rhombohedral KNbO3 (R3m), +1% biaxial strain in the (0001) plane
functional: DFT-PBEsol
calculated E<sub>g</sub>: 2.2 eV

MgSiO3 post-perovskite (Cmcm), +2% uniaxial strain along [010], other dimensions held
functional: AM05
calculated E<sub>g</sub>: 4.7 eV
observed: unstrained MgSiO3 (enstatite, Pbca): band gap = 8.8 eV (300 K, normal-incidence specular reflectance)